Bi4SbO4I (space group C2/m, monoclinic) / LDA / density of states within about 0.2 eV of the Fermi level: 0.064 states/eV per atom
L12 PtAu3 / r2SCAN (remark: doubtful: the k-mesh, or the interpolation on it, may be too coarse) / density of states within about 0.2 eV of the Fermi level: 0.445 states/eV per atom / mean Fermi velocity: 7.182 10⁵ m/s
ordered FeSe0.5Te0.5 (space group Pmmn, orthorhombic) / PBEsol / density of states within about 0.2 eV of the Fermi level: 0.990 states/eV per atom / spin polarisation near the Fermi level: -22.54 % / largest spin moment on one atom: 1.612 μB
Ge7C3 (space group Imm2, orthorhombic) / r2SCAN (remark: doubtful) / density of states within about 0.2 eV of the Fermi level: 0.041 states/eV per atom
TaRe2Mo2P5 (space group Amm2, orthorhombic) / LDA / density of states within about 0.2 eV of the Fermi level: 0.528 states/eV per atom
FeCoPtNi (space group Pmmm, orthorhombic) / PBE / density of states within about 0.2 eV of the Fermi level: 0.698 states/eV per atom / mean Fermi velocity: 3.404 10⁵ m/s / spin polarisation near the Fermi level: -49.46 % / largest spin moment on one atom: 2.906 μB
TaOTe (space group Pmn21, orthorhombic) / r2SCAN / density of states within about 0.2 eV of the Fermi level: 0.590 states/eV per atom
half-Heusler TiFeSb / AM05 / density of states within about 0.2 eV of the Fermi level: 1.200 states/eV per atom / mean Fermi velocity: 1.809 10⁵ m/s / spin polarisation near the Fermi level: -64.52 % / largest spin moment on one atom: 1.014 μB
Pt2GeSi (space group Pmc21), +1% biaxial strain in the (001) plane / PBEsol / density of states within about 0.2 eV of the Fermi level: 0.264 states/eV per atom
ordered In0.5Ga1.5NAs (space group Pm, monoclinic), +1.5% biaxial strain parallel to (001) / PBEsol / density of states within about 0.2 eV of the Fermi level: 0.110 states/eV per atom / energy relative to the unstrained cell: 4.277 meV/atom / mean in-plane stress, positive in tension: 2.624 GPa
Fe2Pt3Ni3 (space group Cmmm, orthorhombic), uniaxial strain ε = +3% along [010] / revPBE / density of states within about 0.2 eV of the Fermi level: 0.794 states/eV per atom / spin polarisation near the Fermi level: -55.38 % / largest spin moment on one atom: 3.180 μB
Ba2RuTaO6 (space group P4/mmm) / r2SCAN / density of states within about 0.2 eV of the Fermi level: 0.185 states/eV per atom / spin polarisation near the Fermi level: -76.64 % / largest spin moment on one atom: 0.848 μB
B2 CoFe / PBEsol / density of states within about 0.2 eV of the Fermi level: 0.726 states/eV per atom / spin polarisation near the Fermi level: -60.64 % / shear modulus (Hill average): 102.6 GPa / Young's modulus (Hill average): 266.4 GPa / elastic constant C11: 296.6 GPa / elastic constant C12: 182.1 GPa
Th2Ge (space group I4/mcm, tetragonal) / WC / density of states within about 0.2 eV of the Fermi level: 0.730 states/eV per atom
WPdGe (space group P-62m, hexagonal) / LDA (VWN) / density of states within about 0.2 eV of the Fermi level: 0.711 states/eV per atom
AsSb (space group R3m) / PBEsol (remark: doubtful) / density of states within about 0.2 eV of the Fermi level: 0.049 states/eV per atom
Zr2WTiSi4 (space group Pm, monoclinic), uniaxial strain ε = -2.4% along [100] / RPBE / density of states within about 0.2 eV of the Fermi level: 0.563 states/eV per atom
AgCo2Al6 (space group P4/mmm), at 4 GPa / PW91 / density of states within about 0.2 eV of the Fermi level: 0.609 states/eV per atom
HfMo3N4 (space group P-3m1) / AM05+SOC / density of states within about 0.2 eV of the Fermi level: 0.364 states/eV per atom
Pt (space group Fm-3m, cubic) / PBEsol / density of states within about 0.2 eV of the Fermi level: 1.876 states/eV per atom / mean Fermi velocity: 4.091 10⁵ m/s
In3SbTe6 (space group R3m) / rev-vdW-DF2 / density of states within about 0.2 eV of the Fermi level: 0.317 states/eV per atom
Pb3Si5 (space group Amm2, orthorhombic), +1.2% [001]/[010] shear strain / AM05 / density of states within about 0.2 eV of the Fermi level: 0.285 states/eV per atom / energy relative to the unstrained cell: 0.233 meV/atom / shear stress: 0.242 GPa
Pt2BeGa (space group Fm-3m) / PBEsol / density of states within about 0.2 eV of the Fermi level: 0.463 states/eV per atom / mean Fermi velocity: 7.131 10⁵ m/s
AgCuAl2 (space group P4/mmm) / LDA / density of states within about 0.2 eV of the Fermi level: 0.355 states/eV per atom / mean Fermi velocity: 9.282 10⁵ m/s
B2 NiAl (space group Pm-3m) / r2SCAN / density of states within about 0.2 eV of the Fermi level: 0.400 states/eV per atom / mean Fermi velocity: 7.555 10⁵ m/s / shear modulus (Hill average): 84.19 GPa / Young's modulus (Hill average): 219.2 GPa / elastic constant C11: 239.4 GPa / elastic constant C12: 157.1 GPa [experimental value: shear modulus 71.5 GPa (B2, 298 K), Young's modulus 188 GPa (polycrystal, 298 K), C11 212 GPa, C12 135.4 GPa (single crystal)]
NiGe (space group Pm-3m, cubic) / PBE+rVV10L / density of states within about 0.2 eV of the Fermi level: 0.527 states/eV per atom / mean Fermi velocity: 6.350 10⁵ m/s
HfZrNbN3 (space group Imm2, orthorhombic), uniaxial strain ε = -1% along [100] / PBE / density of states within about 0.2 eV of the Fermi level: 0.316 states/eV per atom / energy relative to the unstrained cell: 1.242 meV/atom / uniaxial stress, positive in tension: -3.612 GPa
PbZn2PSb (space group P4mm, tetragonal), under an applied pressure of 1 GPa / PW91 / density of states within about 0.2 eV of the Fermi level: 0.392 states/eV per atom
SnSTe (space group P-6m2, hexagonal) / optB86b-vdW / density of states within about 0.2 eV of the Fermi level: 0.432 states/eV per atom
LaIn2 (space group Imma) / PBEsol / density of states within about 0.2 eV of the Fermi level: 0.735 states/eV per atom
RuPt (space group P4/mmm, tetragonal), +1.6% biaxial strain parallel to (001) / PBEsol / density of states within about 0.2 eV of the Fermi level: 1.372 states/eV per atom / mean Fermi velocity: 4.702 10⁵ m/s / mean in-plane stress, positive in tension: 6.862 GPa
NbSSe (space group R3m, rhombohedral) / PBE+D3(BJ) / density of states within about 0.2 eV of the Fermi level: 0.885 states/eV per atom / mean Fermi velocity: 2.319 10⁵ m/s